Simulation summary

Q: What does SevenNet-0 (machine-learned potential) give for orthorhombic HfScAs (Pmm2, #25)?
A: The mixing energy relative to Sc2As and Hf2As in the P4/nmm structure is 24.78 meV atom⁻¹.